compound; symmetry; case; theory; remark; result
Y2Sc4AlGaN8; Cmmm; -; DFT (LDA); -; calculated band gap 0.32 eV
In2AlP3; P-3m1; neutral In vacancy, 24-atom cell; DFT-PBEsol; -; "mean outward shift of the defect site's first shell of neighbours 0.043 Å; largest shift of a host atom 0.099 Å"
NaInSe2; R-3m; Ti substituting for In, 25% Ti; DFT-PBEsol; -; "lattice constant a 3.944 Å; lattice constant c 20.70 Å; mean distance from the doped site to its 6 nearest neighbours 2.624 Å; change in volume per atom -2.352 %"
BiSc3Se2Te4; Pm; -; DFT-PBEsol; doubtful: it includes the strain energy of another functional's geometry; energy of formation -1.03 eV/atom
TiNbAlC; P-3m1; -; DFT-PBEsol; -; energy of formation -0.68 eV/atom
Cd3Mg3SSe5; P3m1; substitutional P on the Se site (P_Se) (site 2 of 5), substituted fraction x = 1/20; RPBE; doubtful: the moment doesn't fit the electron count, so bands are partly filled on this k-mesh; "net spin moment of the cell 0.555 μB; largest spin moment on one atom 0.118 μB"
CdBiS2Cl; Pnma; -; HSE06@PBE; -; calculated smallest direct gap 2.892 eV
CoNi(10-10) slab; R-3m; film 3.5 angstroms in thickness; DFT-PBEsol; -; net moment 1.28 μB/atom